Calculated properties

HSE gives a Fe<sub>2</sub>Ir<sub>5</sub>Ni<sub>2</sub>(110) slab (space group C2/m) (10.6 Å thick) (remark: not the ground state) a net magnetic moment μ of 1.20 μ_B/atom.